Simulation summary

formula, system, theory, remark, energy above the polar orthorhombic phase (Pca2_1) [meV per formula unit]
Te-substituted Hf0.5Zr0.5O2 with the tetragonal P42/nmc structure and an Te cation fraction of 12.5%, "σ = 0, single SQS configuration, Hf14Zr14Te4O64", HSE06 on r²SCAN+rVV10 geometries, "the same calculation in r2SCAN+rVV10 missed its lab check; the tetragonal cell is distorted, and is tetragonal only on average", 56.5
"monoclinic (P21/c) Hf0.5Zr0.5O2 with Gd on 12.5% of the cation sites, Ti on 6.25% of the cation sites and compensating vacancies on 3.12% of the O sites", "stress-free, one quasi-random Hf13Zr13Gd4Ti2O62 cell", r²SCAN+rVV10, not checked against measurements; the polar phase is strongly distorted, -8.7
"Er-doped m-ZrO2 (P21/c), 18.8 cat% Er, with 4.69% compensating O vacancies", "σ = 0, single SQS configuration, Zr26Er6O61", r²SCAN, not checked against measurements; the polar phase is strongly distorted; a more distorted form of the stress-free polar phase is lower, -25.6
"tetragonal P42/nmc HfO2 with Sc and Ta substituting 3.12% and 3.12% of the cations, respectively", "σ = 0, single SQS configuration, Hf30ScTaO64", r²SCAN, the same calculation in r2SCAN+rVV10 missed its lab check; the tetragonal cell has distorted in this method, 76.2
"non-polar orthorhombic (Pbcn) HfO2 with Zr on 75% of the cation sites, with the dopants filling adjacent cation planes in turn, normal to the polar phase's c axis", "no external stress, supercell composition Zr24Hf8O64", PBEsol, not checked against measurements, 96.3
"vacancy-containing Hf0.25Zr0.75O2, antipolar o-phase (Pbca), 6.25% of O lattice sites unoccupied without compensation", "σ = 0, single SQS configuration, Zr24Hf8O60", r²SCAN, not checked against measurements, -13.6
"tetragonal P42/nmc phase of ZrO2 with Sc on 6.25% of the cation sublattice, 1.56% of O sites vacant for charge compensation and a further 1.56% vacant without compensation", "σ = 0, single SQS configuration, Zr30Sc2O62", PBEsol, the same calculation in r2SCAN+rVV10 missed its lab check, 5.8
tetragonal (P42/nmc) HfO2:Nd with Nd at a cation-site fraction of 18.8% and compensating V_O at an O-site fraction of 4.69%, "σ = 0, single SQS configuration, Hf26Nd6O61", PBEsol, "the same calculation in r2SCAN+rVV10 missed its lab check; the polar phase is strongly distorted; the tetragonal cell is distorted, and is tetragonal only on average; nearer to cubic than to tetragonal", -72.0
non-polar orthorhombic (Pbcn) Hf0.5Zr0.5O2 with Ga on 3.12% of the cation sites and F on 1.56% of the anion sites, "stress-free, one quasi-random Zr16Hf15GaO63F cell", PBEsol, not checked against measurements, 77.1
"P21/c-phase ZrO2 with 6.25% of cation sites Gd, 6.25% of cation sites Sc and 3.12% of O sites vacant to compensate charge", "σ = 0, single SQS configuration, Zr28Gd2Sc2O62", r²SCAN, not checked against measurements; a more distorted form of the stress-free polar phase is lower, -38.0
"Sr-doped m-Hf0.5Zr0.5O2 (P21/c), 3.12 cat% Sr, with 1.56% compensating O vacancies", "σ = 0, single SQS configuration, Zr16Hf15SrO63", r²SCAN+rVV10, not checked against measurements, -25.2
"tetragonal (P42/nmc) Hf0.5Zr0.5O2 with Al on 12.5% of the cation sites, Ce on 6.25% of the cation sites and compensating vacancies on 3.12% of the O sites", "stress-free, one quasi-random Hf13Zr13Al4Ce2O62 cell", LDA, "the same calculation in r2SCAN+rVV10 missed its lab check; the tetragonal cell is distorted, and is tetragonal only on average", -53.9
tetragonal (P42/nmc) HfO2:Mn with Mn at a cation-site fraction of 6.25% and compensating V_O at an O-site fraction of 3.12%, "σ = 0, single SQS configuration, Hf30Mn2O62", r²SCAN+rVV10, "this method missed its lab check; the tetragonal cell is distorted, and is tetragonal only on average", 15.4
tetragonal (P42/nmc) HfO2 with Y on 3.12% of the cation sites and Nb on 3.12% of the cation sites, "stress-free, one quasi-random Hf30YNbO64 cell", PBEsol, the same calculation in r2SCAN+rVV10 missed its lab check, 63.8
"non-polar orthorhombic (Pbcn) HfO2 with Zr on 50% of the cation sites, with the dopants filling adjacent cation planes in turn, normal to the polar phase's a axis", "no external stress, supercell composition Hf16Zr16O64", LDA, not checked against measurements, 144.5
monoclinic (P21/c) ZrO2 with Si on 3.12% of the cation sites and uncompensated vacancies on 3.12% of the O sites, "stress-free, one quasi-random Zr31SiO62 cell", r²SCAN+rVV10, not checked against measurements, -29.6
antipolar o-HfO2 (Pbca) with 6.25% of cation sites occupied by Gd and 6.25% by Ta, "σ = 0, single SQS configuration, Hf28Gd2Ta2O64", LDA, not checked against measurements, -18.3
"tetragonal (P42/nmc) HfO2 co-doped with Y on 3.12% and Sc on 3.12% of the cation sites, with compensating vacancies on 1.56% of the O sites", "σ = 0, single SQS configuration, Hf30YScO63", PBEsol, "the same calculation in r2SCAN+rVV10 missed its lab check; the tetragonal cell is distorted, and is tetragonal only on average", 36.2
non-polar orthorhombic (Pbcn) HfO2 with Si on 6.25% of the cation sites and uncompensated vacancies on 1.56% of the O sites, "σ = 0, single SQS configuration, Hf30Si2O63", PBEsol, not checked against measurements, 49.0
nonpolar orthorhombic Pbcn HfO2 co-doped with 3.12% Sc on the cation sublattice and 1.56% F on the anion sublattice, "σ = 0, single SQS configuration, Hf31ScO63F", HSE06 on r²SCAN+rVV10 geometries, not checked against measurements, -0.2
monoclinic (P21/c) ZrO2 with Y on 6.25% of the cation sites and Nb on 6.25% of the cation sites, "stress-free, one quasi-random Zr28Y2Nb2O64 cell", r²SCAN, not checked against measurements, -43.0
tetragonal (P42/nmc) Hf0.5Zr0.5O2:Er with Er at a cation-site fraction of 12.5% and compensating V_O at an O-site fraction of 3.12%, "σ = 0, single SQS configuration, Hf14Zr14Er4O62", PBEsol, the same calculation in r2SCAN+rVV10 missed its lab check, -13.1
"Yb-doped m-Hf0.5Zr0.5O2 (P21/c), 12.5 cat% Yb, with 3.12% compensating O vacancies", "σ = 0, single SQS configuration, Hf14Zr14Yb4O62", r²SCAN, not checked against measurements, -34.3
"tetragonal P42/nmc ZrO2 with La and Ta substituting 12.5% and 12.5% of the cations, respectively", "σ = 0, single SQS configuration, Zr24La4Ta4O64", r²SCAN+rVV10, this method missed its lab check; the polar phase is strongly distorted, -36.7